m-hafnia, substitutional Sn impurity at the Hf site paired with a substitutional F impurity at the O site (Sn_Hf–F_O), most stable configuration of each charge state / DD-r2SCAN (remark: not checked against measurements) / lowest principal value of the elastic dipole tensor for q = +1, E_F = E_VBM (positive = expansive) -5.7 eV / P_2 (principal elastic dipole components ordered P_1 ≤ P_2 ≤ P_3, positive = expansive), q = +1, E_F = E_VBM 1.1 eV / highest elastic dipole principal value for the defect with charge +1, Fermi level at the top of the valence band (expansion positive) 2.2 eV